cubic TaN (Fm-3m), Al randomly substituted for Ta, Ta-site fraction 6%, overall site fraction 2.9/100
functional: GGA-PBEsol
remark: the perfect host distorts too
crystallographic density Dx: 14.9 g/cm3
volume dilatation referred to a perfect lattice of as many sites (uncertain by no less than 0.5 percentage points): -0.9 %

bare α-Al2O3(0001), etch step CCl4(g) → CCl3 (near the surface, with no covalent bond to it) + Cl (on 1 Al), where the CCl3 is held as a cation (CCl4 breaking its C-Cl bond), 1.37 nm² cell
functional: r²SCAN+rVV10
interatomic Cl-C distance in the activated complex (bond cleaved by the reaction): 2.80 Å
lower-bound estimate of the imaginary harmonic frequency at the transition state: 27 cm^-1

ceria (CeO2) (Fm-3m), interstitial H
functional: r²SCAN with HSE06 band edges + a polaron self-interaction correction
remark: a charge may not be stable; such peaks were too low in GaN; not checked against measurements
emission peak energy for radiative hole capture in charge state 0: 2.60 eV

cubic Cs (Im-3m)
functional: RPBE + Boltzmann transport with electron-phonon scattering
ρph(295 K): 29.6 micro-ohm cm
phonon-limited electron mean free path at 295 K, calculated as ρλ divided by the phonon-limited resistivity: 11.1 nm

gaseous Ir(MeCp)(CO), name: carbonyl(methylcyclopentadienyl)iridium
functional: r²SCAN-D4//ωB97X-D3(BJ)
remark: the singlet is spin-contaminated, so the true gap may differ much; a ground state's spin is unsure
singlet–triplet electronic energy gap (ES − ET): 0.08 eV

bare Ru(0001) substrate, ordered monolayer of the phosphonic acid C12H24F3O3P (R-PO(OH)2 → RPO3H* + ½ H2, R = 12,12,12-trifluorododecyl)
functional: optB88-vdW on rev-vdW-DF2 geometries
remark: this kind of calculation missed its lab check
surface density that minimises the energy per adsorbed molecule (3.17, 3.97 and 4.54 compared): 3.97 molecules/nm²

dissociative ionization of gaseous IrF3(OH) to IrF3⁺ + OH + 2e⁻ by electron impact
functional: B2GP-PLYP-D3(BJ)//ωB97X-D3(BJ)
remark: not checked against measurements; includes a large, rough spin-orbit shift; a ground state's spin is unsure
0 K thermochemical limit for the reaction: 13.99 eV

ring-opening reaction of cyclo[C(CH3)(O)CHCHCHCH]* to adsorbed CH3C(O)CHCHCHCH over Rh(211)
functional: rev-vdW-DF2
r‡(C–C), breaking bond: 2.00 Å
ν_imag of the transition state (magnitude, slab frozen): 343 cm^-1
net Bader charge on the adsorbate in the activated complex: -0.55 e
ZPE correction to Ea,fwd: -0.07 eV

bare tetragonal SrTiO3(001), TiO2-ended, etch step *TiF2 + HF(g) → *TiF2-F + H (on 1 O) (HF splitting its H-F bond; once the site has reacted with 2 HF), 1.21 nm² cell
functional: HSE06-D3(BJ)//r²SCAN+rVV10
remark: not checked against measurements; the reference surface relaxed to a lower form
E_ads before reaction (negative = bound): -0.46 eV

an extra Al atom in amorphous AlN, charge 0, mean over cells' lowest sites
functional: DD-PBE0 on r²SCAN geometries
remark: not checked against measurements; a learned potential made the glass; charge or spin leaves the guest in some cells; an electronic state is unsure
incorporation energy relative to an isolated Al atom: -2.49 eV

gas-phase dissociation GaMe2(CF3)⁻ → GaMe(CF3)⁻ + CH3
functional: ωB97M-V//ωB97X-D3(BJ)
remark: not checked against measurements
dissociation energy at 0 K: 1.95 eV

reaction AlH2(Cp)* → AlH2* + (Cp)* on Al-terminated γ-TiAl(110)
functional: rev-vdW-DF2
remark: this method puts whole depositions too far uphill; a bond is so stretched that an adsorbate may be little more than its pieces
ΔE_rxn (species adsorbed separately): 0.51 eV

adsorbate-free Cu(111), surface Cu atom (bonded to H and 9 Cu, and to Si of the adsorbate; 0.1 Å above the adsorbate-free surface's top heavy atom; one of 4 alike) beside intact adsorbed trisilylamine, θ = 1.14 nm⁻²
functional: r²SCAN on r²SCAN+rVV10 geometries
net Bader charge of the copper atom in the ground state: 0.00 e
Bader atomic charge q(Cu) in the core-hole final state, hole charge counted: 0.51 e
full span of initial-state Cu 2p3/2 XPS shifts within the set of like atoms (highest − lowest): 0.08 eV

fourth transition state in the aqueous cleavage of the Si-N bond of SiH(NH2)2-NHSiH3 (a cluster model of hydrogen-rich nitride or polysilazane) by water, 3 further explicit waters, in pure water, associative path; at this point: Si-N breaks
functional: ωB97M-V/SMD//B3LYP-D4
IAO atomic charge at the Si centre: 1.56 e
IAO partial charge of the leaving nitrogen atom: -1.03 e

gaseous SnMeCl2, name: dichloro(methyl)tin
functional: binary-encounter-Bethe (BEB) theory on Hartree-Fock orbitals with an ωB97M-V threshold
remark: not checked against measurements
total electron-impact ionization cross section Q_ion(10 eV): 0.153 Å²
total electron-impact ionization cross section Q_ion(12 eV): 0.431 Å²
total electron-impact ionization cross section Q_ion(15 eV): 2.01 Å²
total electron-impact ionization cross section Q_ion(20 eV): 5.20 Å²
total electron-impact ionization cross section Q_ion(30 eV): 9.36 Å²
total electron-impact ionization cross section Q_ion(50 eV): 12.5 Å²

ZnO:Nb (P63mc, [Nb] = 2.6×10²¹ cm⁻³, 6.25% of Zn sites), neutral dopants arranged periodically, fixed undoped r2SCAN cell, without spin-orbit interaction
functional: HSE06 on r²SCAN geometries
remark: not checked against measurements
CBM weight on Nb: 2.1 %
CBM spin splitting (minority − majority): 0.206 eV